DFT results

[TM] Cd₃LaMg₂ (Amm2): E_f = -0.13 eV atom⁻¹
[PBEsol] As₂Ga₃InP₂ (Cm): E_f = -0.28 eV atom⁻¹